Calculated properties

Compound  System  Method  Remark  Binding energy (positive if bound) relative to interstitial H 8.3 Å into the Si (Fermi level at the VBM of Si) [eV]  Binding energy (positive if bound) relative to interstitial H 8.3 Å into the Si (Fermi level at mid-gap of Si) [eV]  Binding energy (positive if bound) relative to interstitial H 8.3 Å into the Si (Fermi level at the CBM of Si) [eV]
SiO2 on Si(001) (model 3)  Si dangling bond (backed by three Si, a model of the Pb1 centre) with added H near the interface, 1.1 Å into the Si from interface 1  r2SCAN  one site in one model; a lower structure may be missing; the same calculation in HSE06 missed its lab check  2.06  2.43  2.38